Simulation summary

crystal & system & theory & remark & charge state adopted at the electrode's Fermi energy [e] & Bader electrons gained by the electrode from the defect & shortest interatomic distance from the F atom to a bonded neighbor, Hf [Å] & Bader partial charge of F [e] \\
\hline
interstitial F in a stack of amorphous HfO2 between TiN(001) electrodes & 9.1 Å from the electrode's outer plane at interface 2, in the amorphous HfO2, 8.6×10¹³ per cm² & HSE & one site in one model; the defect moves or rebonds away from this site & -1 & -0.40 & 2.150 & -0.82 \\